| Compound | Symmetry | Method | Computed band-gap energy [eV] |
|---|---|---|---|
| Ti6CoS2 | P-62m | DFT-r2SCAN | 0.00 |